DFT results

[PBEsol] cubic cobalt metal (Co) [Fm-3m], solute Si on the (111) surface, surface: vicinal (332) (unreconstructed), step: B (close-packed, triangular microfacet), terrace width: 11.3 Å, line density: 1 Si/7.3 Å of step, site: substitutional Si_Co in the step edge: height h above the ideal (unrelaxed) step edge = -0.10 Å, lateral distance from the unrelaxed step edge (positive towards the lower terrace) = -0.10 Å, shortest silicon-cobalt distance = 2.37 Å